DFT results

BaVS3 [Cmc21] was studied in DFT (PBE), where its ΔEf equals -1.41 eV atom⁻¹.
Within r2SCAN meta-GGA, tetragonal NaRhPb₄ [I4/mcm, tetragonal] is found to have a ΔEf of -0.17 eV atom⁻¹.
Within r2SCANh, monoclinic KMnO₂ [P2₁/m, monoclinic] is found to have a ΔEf of -1.98 eV atom⁻¹.
Within r2SCAN meta-GGA, monoclinic LiBS₂O₈ [C2, monoclinic] is found to have a ΔEf of -1.75 eV atom⁻¹.
cubic K₃AlC₆ [Pm3̄m, cubic] was studied in r2SCAN meta-GGA, where its ΔEf equals 0.26 eV atom⁻¹.
orthorhombic Ba₂OI₂ [Ibam, orthorhombic] was studied in r2SCAN+rVV10, where its ΔEf equals -2.51 eV atom⁻¹.
Fe3TiO6 [P1] was studied in r2SCAN+U, where its ΔEf equals -2.10 eV atom⁻¹.
Within r2SCAN meta-GGA, tetragonal Fr₅Pb₂F₉ [I4/mmm, tetragonal] is found to have a ΔEf of -2.70 eV atom⁻¹.
Within HSE06 hybrid DFT, orthorhombic K₂PtTe [Cmcm, orthorhombic] is found to have a ΔEf of -0.76 eV atom⁻¹.
Within DFT (PBE), trigonal BaH₂B₂O₃ [P31m, trigonal] is found to have a ΔEf of -1.89 eV atom⁻¹.
Within r2SCAN meta-GGA, monoclinic Pb₃CuO₃Br₂ [C2/m, monoclinic] is found to have a ΔEf of -1.08 eV atom⁻¹.
Within r2SCAN meta-GGA, orthorhombic EuAuIn₄ [Cmcm, orthorhombic] is found to have a ΔEf of -0.48 eV atom⁻¹.
tetragonal Ru₂FeGa [P4/mmm, tetragonal] was studied in r2SCAN meta-GGA, where its ΔEf equals -0.18 eV atom⁻¹.
orthorhombic K₂MgHgAs₂ [Ibam, orthorhombic] was studied in HSEsol, where its ΔEf equals -0.57 eV atom⁻¹.
tetragonal CaWO₄ [I4̄2m, tetragonal] was studied in HSE06 hybrid DFT, where its ΔEf equals -2.54 eV atom⁻¹. In the lab, CaWO4 (I41/a) shows a formation enthalpy of -387 kcal/mol (298 K).
Within HSE06 hybrid DFT, orthorhombic Sr₅NbN₅ [Pbcm, orthorhombic] is found to have a ΔEf of -0.91 eV atom⁻¹.
CsSrI3 [R-3] was studied in HSE06 hybrid DFT, where its ΔEf equals -1.83 eV atom⁻¹.
Within r2SCAN meta-GGA, rhombohedral NaCo₃CrS₅ [R3̄m, rhombohedral] is found to have a ΔEf of -0.78 eV atom⁻¹.
monoclinic Ba₂La₂S₅ [C2/m, monoclinic] was studied in DFT (PBE), where its ΔEf equals -2.15 eV atom⁻¹.
hexagonal Sc₈HfP [P6₃/mmc, hexagonal] was studied in r2SCAN meta-GGA, where its ΔEf equals -0.26 eV atom⁻¹.
Within r2SCAN+rVV10, monoclinic CsRbCr₂Br₆ [Pc, monoclinic] is found to have a ΔEf of -1.43 eV atom⁻¹.
Within r2SCAN+D4, triclinic C₂H₄N₃S₂Br [P1̄, triclinic] is found to have a ΔEf of -0.19 eV atom⁻¹.
cubic Laves phase LuCo₂ [Fd3̄m, cubic] was studied in DFT (PBE), where its ΔEf equals -0.27 eV atom⁻¹.
Na6Au7 [R-3m] was studied in r2SCAN meta-GGA, where its ΔEf equals -0.34 eV atom⁻¹.
Re3Ga2B2 [Cmmm] (no spin) was studied in DFT (PBE), where its ΔEf equals 0.09 eV atom⁻¹.
Within r2SCAN0, monoclinic KYCl₄ [P2/c, monoclinic] is found to have a ΔEf of -2.57 eV atom⁻¹.
Within r2SCAN+rVV10, monoclinic PbAu₂S₂ [C2/c, monoclinic] is found to have a ΔEf of -0.29 eV atom⁻¹.
Within r2SCAN meta-GGA, cubic K₂NaAgF₆ [Fm3̄m, cubic] is found to have a ΔEf of -2.35 eV atom⁻¹.
Within r2SCAN meta-GGA, hexagonal TaMnB₄ [P6/mmm, hexagonal] is found to have a ΔEf of -0.52 eV atom⁻¹.
Within DFT (PBE), rhombohedral K₄HgAs₂ [R3̄m, rhombohedral] is found to have a ΔEf of -0.46 eV atom⁻¹.
Re7Os2B3 [P-6m2] was studied in r2SCAN meta-GGA, where its ΔEf equals -0.19 eV atom⁻¹.
layered perovskite K₂La₂Ti₃O₁₀ was studied in r2SCAN+rVV10, where its ΔEf equals -3.38 eV atom⁻¹.